Compound & Symmetry & System & Method & Result \\
\hline
InZnGeN₃ & P2₁ & point defect Va_Zn⁰, supercell of 36 atoms & DFT-HSE06 & computed ε(lowest unoccupied) − ε(highest occupied) 1.157 eV; total spin moment per cell 2 Bohr magnetons; largest local magnetic moment (spin contribution) 0.667 Bohr magnetons \\
Cd₂MgSTe₂ & Imm2 & (010) surface, thickness t = 19.9 Å & HISS & computed minimum direct band gap 2.431 eV \\
AlNi₂Pt₆ & - & (001) film, ~8 Å thick, indexed on the ordered crystal's axes, outermost Pt replaced by Rh & DFT-PBEsol & workfunction 4.85 eV \\
Cd₂Pb₆SeTe₇ & Pm & point defect Va_Pb⁰ (site 1 of 6), supercell of 32 atoms & r2SCAN+rVV10 & computed largest energy gap near the Fermi level 0.672 eV; computed ε(lowest unoccupied) − ε(highest occupied) 0.000 eV \\